Compound  Space group  Theory  Remark  Result
ZnCd2MgTe4  Pmm2  WC  -  harmonic mean of the directional hole effective masses 0.242 m_0; mixing energy relative to Cd3ZnTe4 and Mg3ZnTe4 in the Pmm2 structure -1.136 meV atom⁻¹
Sn3Ge2S10  P-3m1  rVV10  -  harmonic mean of the directional hole effective masses 1.313 m_0; G_VRH 20.20 GPa; E_Hill 51.48 GPa; c11 116.9 GPa; c12 38.23 GPa
ScFrO2  I-42d  r2SCAN meta-GGA  -  harmonic mean of the directional hole effective masses 1.708 m_0; G_VRH 15.08 GPa; E_Hill 41.17 GPa; c11 93.01 GPa; c12 26.33 GPa
InGaAl2Sb3As  Cm  r2SCAN meta-GGA  -  harmonic mean of the directional hole effective masses 0.149 m_0
Cd2AgCuBa2S5  Cm  r2SCAN meta-GGA  -  harmonic mean of the directional hole effective masses 0.937 m_0; ω_max(Γ) of the simulation cell 304.3 cm⁻¹; mixing energy relative to Ba2Cu2Cd2S5 and Ba2Ag2Cd2S5 in the C2/m structure 1.441 meV atom⁻¹
MgAs2  I4122  PBEsol+D3(BJ)  -  harmonic mean of the directional hole effective masses 0.242 m_0
Zr2Lu2O7  C2/m  TASK  -  harmonic mean of the directional hole effective masses 2.212 m_0
Sr4BaN2S2  C2/m  r²SCAN+SOC  -  harmonic mean of the directional hole effective masses 1.908 m_0; mixing energy relative to Sr5N2S2 and Ba5N2S2 in the C2/m structure 6.323 meV atom⁻¹
PtZrHfS6  P3m1  BEEF-vdW  -  harmonic mean of the directional hole effective masses 1.807 m_0
SrPb3S4  Pm-3m  r2SCAN meta-GGA  -  harmonic mean of the directional hole effective masses 0.159 m_0; G_VRH 31.44 GPa; E_Hill 79.63 GPa; ω_max(Γ) of the simulation cell 214.8 cm⁻¹; mixing energy relative to PbS and SrS in the Fm-3m structure -9.777 meV atom⁻¹; Poisson's ratio (Hill) 0.266
Pb6S5Se  P-3m1  HSE06 hybrid DFT  doubtful  harmonic mean of the directional hole effective masses 0.145 m_0
ScLu3S8  P1  vdW-DF2  -  harmonic mean of the directional hole effective masses 0.929 m_0
Al3GaInN5  R3m  r2SCAN meta-GGA  -  harmonic mean of the directional hole effective masses 0.739 m_0
GaCsSe2  C2/c  r2SCAN meta-GGA  -  harmonic mean of the directional hole effective masses 1.540 m_0
BiAuSr2O6  C2/m  DFT (PBEsol)  -  harmonic mean of the directional hole effective masses 2.947 m_0; G_VRH 31.58 GPa; E_Hill 85.78 GPa; Poisson's ratio (Hill) 0.358; longitudinal wave velocity of the polycrystalline aggregate 4.367 km s⁻¹
Zn4SSe2Te  Cm  optB88-vdW  -  harmonic mean of the directional hole effective masses 0.254 m_0
AlGa7Se8  P3m1  r²SCAN+D3(BJ)  -  harmonic mean of the directional hole effective masses 0.372 m_0
SnBiTe3  R-3  r²SCAN+D3(BJ)-ATM  -  harmonic mean of the directional hole effective masses 0.474 m_0
Al3AsSb2  Pmm2  AM05  -  harmonic mean of the directional hole effective masses 0.296 m_0
SnCsP  R3m  DFT-LDA  -  harmonic mean of the directional hole effective masses 0.293 m_0
ZnMg5Se2Te4  P3m1  r²SCAN+SOC  -  harmonic mean of the directional hole effective masses 0.374 m_0
Hg4SnSe5  I-4  DFT-LDA  -  harmonic mean of the directional hole effective masses 1.592 m_0
ReNb3S8  R3m  r2SCAN meta-GGA  -  harmonic mean of the directional hole effective masses 1.139 m_0
Ba2SeH2  I4/mmm  r2SCAN meta-GGA  doubtful  harmonic mean of the directional hole effective masses 2.413 m_0
PdCs2H2  I4/mmm  TM  doubtful  harmonic mean of the directional hole effective masses 3.084 m_0
GeInSbSe  P3m1  r²SCAN+rVV10  -  harmonic mean of the directional hole effective masses 0.189 m_0
BiCaSrSbO6  R3  DFT (PBEsol)  doubtful  harmonic mean of the directional hole effective masses 1.564 m_0
Zn2CdMg2Te5  I-4m2  r2SCAN meta-GGA  -  harmonic mean of the directional hole effective masses 0.354 m_0
Sr3BaRa2Se6  Cm  r2SCAN meta-GGA  -  harmonic mean of the directional hole effective masses 0.502 m_0; ω_max(Γ) of the simulation cell 172.0 cm⁻¹; mixing energy relative to RaSr2Se3 and RaBa2Se3 in the P-3m1 structure 5.866 meV atom⁻¹
TiAg2MgS4  I-4  r²SCAN+D3(BJ)-ATM  -  harmonic mean of the directional hole effective masses 1.105 m_0
rock-salt SrO  -  DFT (PBEsol)  -  harmonic mean of the directional hole effective masses 0.802 m_0
SrMgZn2H8  Cmmm  mBEEF  -  harmonic mean of the directional hole effective masses 0.590 m_0